First-principles data

Within MACE-MPA-0 (machine-learned potential), ScMn2Zn4 in I4/mmm, no. 139 (remark: not the ground state) is found to have a heat of formation of -0.12 eV atom⁻¹.

Within optB88-vdW, Cs2TiI6 in Fm-3m (remark: doubtful: it includes the strain energy of another functional's geometry) is found to have a heat of formation of -1.55 eV atom⁻¹.

ordered Ga0.25In0.25Al0.5N in C2/m, no. 12 was studied in PET-OMat-S (machine-learned potential), where its heat of formation equals -0.47 eV atom⁻¹.

Zr2HfCu3 in P4/mmm, no. 123 was studied in PBEsol, where its heat of formation equals -0.11 eV atom⁻¹.

Na3MoO4 in I-42m, no. 121 was studied in RPA@r2SCAN, where its heat of formation equals -1.92 eV atom⁻¹.

Within HSE06, NbS in P63/mmc (started as wurtzite) (remark: doubtful: it includes the strain energy of another functional's geometry) is found to have a heat of formation of -0.51 eV atom⁻¹.

Within HSE06, WCo2Ni in P4/mmm, no. 123 (remark: doubtful: it includes the strain energy of another functional's geometry) is found to have a heat of formation of 0.45 eV atom⁻¹.

Pd4Ag5 in C2/m, no. 12 was studied in r2SCAN, where its heat of formation equals -0.07 eV atom⁻¹.

Ir2HgGa in Fm-3m, no. 225 was studied in HSE06, where its heat of formation equals 0.07 eV atom⁻¹.

Pb4As2O in I4mm, no. 107 was studied in LDA, where its heat of formation equals -0.26 eV atom⁻¹.

CaGeH6 in R-3 was studied in SevenNet-l3i5 (machine-learned potential), where its heat of formation equals 0.02 eV atom⁻¹.

Fe2CoPd in I4/mmm, no. 139 was studied in RPA@PBEsol (remark: doubtful: it includes the strain energy of another functional's geometry), where its heat of formation equals -0.05 eV atom⁻¹.